Computed values

ωB97X-D3(BJ) gives gaseous TeF4⁻ (doublet, anion of: tellurium tetrafluoride) a Te-F distance (center to ligand) of 2.017 Å, a smallest F-Te-F angle of 89 degrees and a largest F-Te-F angle of 165 degrees.